formula & symmetry & case & theory & remark & result \\
\hline
Sn₄S₂SeTe & Pm & (100) biaxial strain, ε = +1% & GLLB-SC & - & hole mass (harmonic mean over directions) 0.471 m_e \\
Li2GaAlO4 & C2/m & +1.5% biaxial strain in the (010) plane & PBE & - & hole mass (harmonic mean over directions) 1.166 m_e \\
Ti₃SrBa₂O₉ & Pm & (001) biaxial strain, ε = -2.4% & r2SCAN & - & hole mass (harmonic mean over directions) 1.475 m_e; energy relative to the unstrained cell 11.14 meV/atom; mean in-plane stress, positive in tension -6.430 GPa \\
yttrium tantalate & P4̄m2 & - & r2SCAN & - & hole mass (harmonic mean over directions) 1.338 m_e \\
B₂Al₃P₂As₃ & Imm2 & - & PBEsol & - & hole mass (harmonic mean over directions) 0.269 m_e; shear modulus (Hill average) 56.37 GPa; Young's modulus (Hill average) 141.6 GPa; Poisson's ratio (Hill average) 0.256; Vickers hardness (empirical estimate) 8.512 GPa \\
potassium strontium vanadate & Pnma & (100) biaxial strain, ε = -1.5% & rSCAN & - & hole mass (harmonic mean over directions) 2.181 m_e \\
GeSi₃O₈ & Fmm2 & at 3 GPa & PBEsol & doubtful & hole mass (harmonic mean over directions) 1.608 m_e \\
MoW₃S₂Se₆ & Pm & - & optB88-vdW & - & hole mass (harmonic mean over directions) 0.889 m_e \\
Al5NP4 & Imm2 & +1.6% uniaxial strain along [010] & PBE+D3(BJ) & - & hole mass (harmonic mean over directions) 0.453 m_e \\
WMoTe4 & P-6m2 & - & rev-vdW-DF2 & doubtful: two programs disagree under rev-vdW-DF2 & hole mass (harmonic mean over directions) 1.290 m_e \\
AlIn₂As₂Sb & Imm2 & - & r2SCAN & - & hole mass (harmonic mean over directions) 0.088 m_e \\
MgSiAs₂O₈ & Amm2 & uniaxial strain ε = +1% along [010] & PBEsol & doubtful & hole mass (harmonic mean over directions) 2.781 m_e \\
NbTaAg₂O₆ & C2 & - & PBE & - & hole mass (harmonic mean over directions) 1.340 m_e \\
NiScP & F4̄3m & - & mBJ & - & hole mass (harmonic mean over directions) 0.305 m_e \\
WMo3S6Se2 & P-6m2 & +2.25% uniaxial strain along [11-20], other dimensions held & GFN1-xTB (tight binding) & - & hole mass (harmonic mean over directions) 1.163 m_e; energy relative to the unstrained cell 4.252 meV/atom; uniaxial stress, positive in tension 3.260 GPa \\
Mo₃WS₄Se₄ & P3m1 & (0001) biaxial strain, ε = +2% & r2SCAN+D3(BJ) & doubtful: the gap is so narrow that the bands may be inverted & hole mass (harmonic mean over directions) 0.803 m_e \\
GaBiO₃ & P6₃/mmc & - & WC & - & hole mass (harmonic mean over directions) 1.296 m_e \\
ZnCd₂S₃ & I4̄m2 & - & r2SCAN & - & hole mass (harmonic mean over directions) 0.374 m_e \\
Sn₂TiSi₃O₁₂ & P2 & (100) biaxial strain, ε = +1% & PBEsol & doubtful & hole mass (harmonic mean over directions) 5.916 m_e \\
ScGe₂SbTe₅ & P3m1 & shear strain of +0.75% between the [112̄0] and [0001] directions & rev-vdW-DF2 & - & hole mass (harmonic mean over directions) 0.128 m_e; energy relative to the unstrained cell 0.172 meV/atom; shear stress 0.248 GPa \\
Zn₄CdS₅ & P3m1 & - & PBEsol & - & hole mass (harmonic mean over directions) 0.598 m_e \\
TiGe₃O₆ & P4/mmm & - & RPBE & doubtful & hole mass (harmonic mean over directions) 1.451 m_e \\
Ge3SiO8 & C2/m & -2.4% uniaxial strain along [001] & PBEsol & - & hole mass (harmonic mean over directions) 1.403 m_e; energy relative to the unstrained cell 3.534 meV/atom; uniaxial stress, positive in tension -4.977 GPa \\
Sn₂CSiO₈ & C2 & - & mBJ & doubtful & hole mass (harmonic mean over directions) 8.617 m_e \\